Simulation summary

- reaction CN* → C* + N* on Si-terminated tetragonal WSi2(112): harmonic transition-state theory on r2SCAN+rVV10//rev-vdW-DF2 (remark: the same calculation in rev-vdW-DF2 missed its lab check on barriers; the surface itself rearranges; a much lower path may exist) log10 of the backward rate constant in s⁻¹ (300 °C, per site at unit coverages) -7.2
- the reaction CuCl* + Al* → AlCl* + Cu* on Al-terminated θ-CuAl2(001): harmonic transition-state theory on r2SCAN+rVV10//rev-vdW-DF2 (remark: the same calculation in rev-vdW-DF2 missed its lab check on barriers; the surface itself rearranges; the saddle is only one stage's, and another may be higher; DFT didn't follow the whole path) log10 of the backward rate constant in s⁻¹ (300 °C, per site at unit coverages) 9.4